Computed values

crystal  symmetry  case  method  remark  result
NiPdPtFe₃  Pm  -  DFT (PBEsol)  -  mean atomic volume 12.5 Å³ per atom
AlV  P4/mmm  gallium substitutional on aluminum (Ga_Al), Ga doping level: 25%  r2SCAN meta-GGA  -  D(E) averaged from about 0.4 eV below to about 0.4 eV above EF 0.659 states/eV per atom
ZrTe₂ (zirconium ditelluride)  P3̄m1  bromine substitutional on tellurium (Br_Te), -0.75% equibiaxial strain parallel to (0001), Br doping level 12.5%  DFT-LDA  doubtful: the k-mesh, or the interpolation on it, may be too coarse  D(E) averaged from about 0.4 eV below to about 0.4 eV above EF 0.396 states/eV per atom
(001)-oriented MoSi2-type Au₂Al surface  I4/mmm  film thickness 17.5 Å  DFT (PBE)  doubtful: it includes the strain energy of another functional's geometry  surface energy per unit area 1.07 J m-2
InScN₂  P4/mmm  -  DFT (PBE)  -  G_Hill 111.8 GPa; Hill-averaged Young's modulus 277.5 GPa; Voigt-Reuss-Hill Poisson ratio ν_VRH 0.241; polycrystalline longitudinal sound velocity 7.183 km/s; aggregate shear-wave velocity VS 4.195 km/s; Debye temperature (elastic) 600.5 K
PtSnSe₄  -  free-standing 2D crystal  WC  -  VBM depth below vacuum 5.46 eV
RuCuAg  I4mm  (100) surface, 6.6 Å film  PET-OMAD-S (machine-learned potential)  -  surface energy per unit area 1.67 J m-2
(100)-oriented R-niobium pentoxide surface  C2/m  film thickness 13.0 Å  MACE-MPA-0+D3(BJ) (machine-learned potential)  -  surface energy per unit area 0.93 J m-2